First-principles data

When rhombohedral Co1 Ge3 Pt2 Ti3 (R32, #155) is calculated with HSEsol, the volume per atom is 14.2 A^3/atom.